Calculated properties

CaGeIr2Ti [I-4m2] by DFT-HSE06 → bulk modulus 146 GPa
Al5CoPt [Cm] by EAM (force field) → bulk modulus 107 GPa
SrAs2SeS3 [P1] by DFT-PBEsol (remark: doubtful: it relaxed to a cell whose proportions differ from the given one's by over 8%) → bulk modulus 20 GPa
H6RhY [R-3m] by DFT-HSE06 → bulk modulus 81 GPa
BaO3SSr5Te2 [Cm] by DFT-PBEsol → bulk modulus 50 GPa
AuInGe2O6 [R3] by DFT-PBEsol → bulk modulus 160 GPa
CuGeTiZn [Pmmm] by DFT-PBEsol → bulk modulus 135 GPa
SrMg3Pd2 [P6/mmm] by DFT-PBEsol → bulk modulus 57 GPa
BaGe4Pd2Si2Sr [Amm2] by SevenNet-0 (machine-learned potential) → bulk modulus 74 GPa
Zn5S4Te [I-4] by Stillinger-Weber (force field) → bulk modulus 78 GPa
AgCu2Pd3 [P-3m1] by DFT-HSE06 → bulk modulus 142 GPa
Au2LaZn3 [P6/mmm] by SevenNet-l3i5 (machine-learned potential) → bulk modulus 90 GPa
AuNbTa2 [P4/mmm] by DFT-PBEsol → bulk modulus 205 GPa
Cs2F6PbZn [Fm-3m] by DFT-PBEsol → bulk modulus 59 GPa
S4SeSr5 [C2/m] by PET-OMat-S (machine-learned potential) → bulk modulus 45 GPa
AuSnBi [F-43m] by DFT-PBEsol → bulk modulus 76 GPa
B2PbS2Se2 [C2] by PET-OMAD-S (machine-learned potential) → bulk modulus 47 GPa
BGa3P4 [P-4m2] by DFT-PBEsol → bulk modulus 99 GPa
Al2B3Ga2P7 [Imm2] by DFT-r2SCAN → bulk modulus 113 GPa
Ga2NbRh3 [P4/mmm] by HSEsol → bulk modulus 248 GPa
SbAs3O4F4 [P1] by SevenNet-l3i5+D3(BJ) (machine-learned potential) → bulk modulus 13 GPa
LaN2Rh2Sr [P-4m2] by PET-OMat-S (machine-learned potential) → bulk modulus 104 GPa
Cs2KOCl [P4/mmm] by DFT-PBEsol → bulk modulus 19 GPa
BeN2OSr3 [P4/mmm] by PET-OMAD-S (machine-learned potential) → bulk modulus 76 GPa
AgBSeS [Cc] by DFT-PBEsol → bulk modulus 28 GPa
GeMgRb2Te4 [I-42m] by DFT-PBEsol → bulk modulus 18 GPa
Au2CuSnSr [I-4m2] by PET-MAD-S 1.6 (machine-learned potential) → bulk modulus 67 GPa
AgGaHf [Amm2] by PET-OMat-S (machine-learned potential) → bulk modulus 116 GPa
Ag2Zn2AlInSe6 [P1] by DFT-PBEsol → bulk modulus 59 GPa
Li3Lu2ScSe6 [P-31m] by DFT-PBEsol → bulk modulus 46 GPa
LaSe2Y [P4/mmm] by PET-OMAD-S (machine-learned potential) → bulk modulus 79 GPa
CoGeTa [P63mc] by DFT-HSE06 → bulk modulus 203 GPa